Computed values

Within r2SCAN+rVV10, the Mo(110)/w-Al0.67Sc0.33N(0001)/Mo(110) capacitor in short circuit (8 cation planes thick, ordered alloy with zigzag chains of the rarer cation, bcc Mo strained to fit the film, abrupt single-domain model, polarized from bottom to top, with one N vacancy in the layer of cation plane 7 from the bottom, one per 83 Å², neutral cell, planes counted from the interface that the polarization points away from) (remark: not checked against measurements) is found to have an energy shift of the bands in cation layer 7 upon defect formation (EF set to zero) of -0.38 eV and an energy shift of the bands in cation layer 8 upon defect formation (EF set to zero) of -0.11 eV.

a shorted capacitor of polar (Pca21) Hf0.5Zr0.5O2 (001) between Ti-ended TiN(111) electrodes (8 cation planes thick, ordered alloy, rock-salt TiN strained to fit the film, abrupt single-domain model, polarization counted from cubic fluorite, polarized from bottom to top, with one added O atom between cation planes 2 and 3 from the bottom, one per 79 Å², neutral cell, planes counted from the interface that the polarization points away from) was studied in r2SCAN+rVV10 (remark: not checked against measurements; the film became distorted at an interface), where its energy shift of the bands in cation layer 7 upon defect formation (EF set to zero) equals 0.11 eV and its energy shift of the bands in cation layer 8 upon defect formation (EF set to zero) equals 0.02 eV.

Within r2SCAN+rVV10, a short-circuited MoSi2(001)/HfO2(001)/MoSi2(001) capacitor with a ferroelectric Pca2_1 film and Si-terminated electrodes (8 cation planes thick, tetragonal MoSi2 strained to fit the film, abrupt single-domain model, polarization counted from cubic fluorite, polarized from bottom to top, with one O moved from the film's outermost layer into the electrode at the bottom interface, one per 52 Å², neutral cell, planes counted from the interface that the polarization points away from) (remark: not checked against measurements) is found to have an energy shift of the bands in cation layer 7 upon defect formation (EF set to zero) of -0.03 eV and an energy shift of the bands in cation layer 8 upon defect formation (EF set to zero) of -0.02 eV.